Computed values

A neutral Ba vacancy defect in Ba2GeTe2F2 (space group P-4m2, tetragonal) (28-atom cell, μ_i = μ_i(pure element)) was studied in r2SCAN+SOC, where its defect formation energy equals 4.75 eV. Within PBEsol, a neutral Sn-on-Zn antisite in ZnGa2SnO6 (space group P-3m1, trigonal) (40-atom cell, μ_i = μ_i(pure element)) (remark: doubtful: two programs disagree under PBEsol) is found to have a defect formation energy of -0.54 eV. Within MACE-MPA-0 (machine-learned potential), a neutral Ir vacancy defect in MgTiIrRh (space group F-43m, cubic) (32-atom cell, μ_i = μ_i(pure element)) is found to have a defect formation energy of 2.19 eV. A neutral Ga vacancy defect (site 7 of 8) in a sheet of ordered GaTe0.5Se0.25S0.25 (32-atom cell, μ_i = μ_i(pure element)) was studied in PBEsol+D3 (remark: doubtful: it includes the strain energy of another functional's geometry), where its defect formation energy equals 2.80 eV. A neutral Li-on-Al antisite (site 1 of 2) in LiHAlPO5 (space group P-1, triclinic) (36-atom cell, μ_i = μ_i(pure element)) was studied in r2SCAN, where its defect formation energy equals 8.42 eV. A neutral Zn vacancy defect (site 3 of 3) in MgCd2Zn3Te6 (space group Pmm2, orthorhombic) (24-atom cell, μ_i = μ_i(pure element)) was studied in r2SCAN, where its defect formation energy equals 2.91 eV. Within r2SCAN+D3(BJ)-ATM+SOC, a neutral As vacancy defect in InB3P2As2 (space group Amm2, orthorhombic) (72-atom cell, μ_i = μ_i(pure element)) (remark: doubtful: it includes the strain energy of another functional's geometry) is found to have a defect formation energy of -0.26 eV. Within GAM, a neutral Cl-on-Au antisite in gold oxychloride (AuOCl) (space group R-3, rhombohedral) (36-atom cell, μ_i = μ_i(pure element)) (remark: doubtful: it includes the strain energy of another functional's geometry) is found to have a defect formation energy of 2.16 eV. Within PBEsol, a neutral W-on-Ta antisite in TaW5Mo2 (space group Pbam) (32-atom cell, from the pure elements) is found to have a defect formation energy of 0.45 eV. A neutral Y-on-Ba antisite (site 1 of 2) in Ba3YSb2O9 (space group P-3m1, trigonal) (30-atom cell, μ_i = μ_i(pure element)) was studied in LDA (remark: doubtful: it includes the strain energy of another functional's geometry), where its defect formation energy equals 2.00 eV. Within LDA, a neutral Se vacancy defect (site 3 of 4) in ordered In0.75Ga0.25Se (space group R3m, rhombohedral) (32-atom cell, μ_i = μ_i(pure element)) (remark: doubtful: it includes the strain energy of another functional's geometry) is found to have a defect formation energy of 2.72 eV. A neutral Ga-on-Sb antisite in Ti7Nb3Ga3Sb3 (space group P-62m) (32-atom cell, from the pure elements) was studied in PBEsol, where its defect formation energy equals 0.17 eV.